Computed values

We ran ωB97M-V//r2SCAN+rVV10 on the reaction Zr(CH3COO)3* + F* → Zr vacancy + ZrF(CH3COO)3(g) at a top Zr atom (originally bonded to 6 F; already out on the surface, 6.4 Å from its lattice site) on surface-fluorinated monoclinic ZrO2(-111) (F coverage: 18.0 atoms/nm²) (in a rebuilt form of the surface, 1.33 nm² cell) (remark: not checked against measurements; includes a rearrangement of the surface; the surface has many rebuilt forms, and lower ones may exist; the surface is metastable, as it has a lower form) and found that its ΔE_des of the etch product is 4.55 eV.